Computed values

ordered Sn₀.₅Si₂Ge₁.₅C [Cm, #8], neutral Ge self-interstitial (Geᵢ), 30-atom supercell
functional: r2SCAN+SOC
density of states within about 0.4 eV of the Fermi level: 0.040 states/eV per atom

TiPdGe [P6̄2m, #189], substitutional Sb on the Ge site (Sb_Ge) (next to 6 Pd and 3 Ti), 1-in-9 replacement
functional: r²SCAN
density of states within about 0.4 eV of the Fermi level: 0.549 states/eV per atom

ScAlAs₂ [R3̄m, #166]
functional: PBEsol
density of states within about 0.4 eV of the Fermi level: 0.230 states/eV per atom

HfZr₂N₃ [I4/mmm, #139], substitutional C on the N site (C_N) (next to 4 Hf and 2 Zr), doped with 6.67% carbon
functional: TPSS
density of states within about 0.4 eV of the Fermi level: 0.296 states/eV per atom